{"compound": "Ge3NiPt2Ti3 (010)", "space_group": "Imm2", "system": "12.3 Å film", "method": "vdW-DF3-opt1", "theoretical bandgap [eV]": 0.00}
{"compound": "Mg3Se4Sn (100)", "space_group": "I-42m", "system": "12.3 Å film", "method": "HSE06", "theoretical bandgap [eV]": 0.89}
{"compound": "Sn3GeS4Se4", "space_group": "P222", "method": "r2SCAN50", "theoretical bandgap [eV]": 4.94}
{"compound": "ZnTe", "space_group": "Pmmn", "method": "GLLB-SC", "theoretical bandgap [eV]": 1.96, "experimental value": "ZnTe (F-43m): band gap = 2.3 eV (300 K)"}
{"compound": "Ir5MgMo4 (110)", "space_group": "P4/mmm", "system": "3.9 Å film", "method": "HSE06", "theoretical bandgap [eV]": 0.00}
{"compound": "Br2OV", "space_group": "Immm", "system": "2D sheet, 3 layers", "method": "HISS", "theoretical bandgap [eV]": 1.55}
{"compound": "Mg2SnSiP4", "space_group": "I-4", "system": "(100) surface, 14.5 Å film", "method": "r2SCAN", "theoretical bandgap [eV]": 1.39}
{"compound": "MgAg2SiTe4", "space_group": "I-42m", "method": "DD-RSH-CAM", "theoretical bandgap [eV]": 1.39}
{"compound": "TiMo2NbSe8", "space_group": "Pmm2", "method": "HSE06", "theoretical bandgap [eV]": 0.00}
{"compound": "FrLuSe2", "space_group": "R-3m", "system": "(11-20) surface, 4.1 Å film", "method": "HSE12s", "theoretical bandgap [eV]": 3.30}
{"compound": "As4Fe5", "space_group": "Imm2", "method": "HSE06", "theoretical bandgap [eV]": 0.00}
{"compound": "B4Fe3 (010)", "space_group": "Immm", "system": "4.4 Å film", "method": "HSE06", "theoretical bandgap [eV]": 0.00}